First-principles data

## ZnNa₂S₂ (No. 72)
PBE results
formation energy from the elements: -1.0 eV per atom

## YAsSe (No. 62)
PBE results
formation energy from the elements: -1.4 eV per atom

## CH₉P₂O₂N (No. 1)
r2SCAN+D4 results
formation energy from the elements: -0.5 eV per atom

## Mn₂AsTe (No. 139)
r2SCAN+rVV10 results
formation energy from the elements: -0.4 eV per atom